DFT results

AlLiRb2F6 in P-3m1 | DD-PBE0+SOC | calculated band-gap energy 13.1 eV
Bi3S3O2 in I4/mmm, uniaxially strained by +1.5% along [100] | HISS | calculated band-gap energy 0.9 eV